Simulation summary

r2SCAN+rVV10 predicts that a single Ag adatom on bare Si(100), with buckled dimers (p(2×2)) has a shortest distance to an Si atom at the most stable adsorption site of 2.49 Å, a vertical adatom height in the most favourable adsorption site, referenced to the clean surface's outermost atom of 0.82 Å, a Bader charge at the most stable site of 0.03 e and an absolute Hirshfeld spin moment of the adatom at its most stable site of 0.00 μ_B.